First-principles data

Calculations on Ge1 Mg1 Pd4 Zn2 (No. 123) with DFT-r2SCAN yield a shear elastic modulus of 29.9 GPa, an elastic modulus (E) of 83.8 GPa, a ν of 0.40, a ρ of 9.31 g/cm^3, a bulk modulus B of 140 GPa and an elastic anisotropy (universal index) of 8.2.

With DFT-r2SCAN, we obtain for Au1 Ga2 Ni1 Sr1 (No. 129) a compression modulus of 80 GPa.